* otherwise clean Si(001)-2×1 with in-plane strain ε∥ = −3.0%, reaction SiH2Cl* → SiH2* + Cl* (decomposition of an adsorbed fragment; the group's Cl moves to a surface Si atom that is three or more bonds from its site, and its Si atom bonds to a surface Si atom that is two bonds from its site) at the two atoms of one dimer (Si-SiH2Cl and Si-Cl), 2.22 nm² surface cell: r²SCAN+rVV10 ZPE correction to the barrier -0.01 eV